| Crystal | System | Theory | Remark | ¹⁷O quadrupole coupling C_Q (eQV_zz/h) [MHz] | EFG asymmetry parameter η |
|---|---|---|---|---|---|
| amorphous InGaZnO4 | O atom (bonded to 4 Zn at 1.89 to 2.00 Å), undefected host, quenched structure no. 1 | r2SCAN meta-GGA | such values missed their lab check; a learned potential made the glass | -2.39 | 0.19 |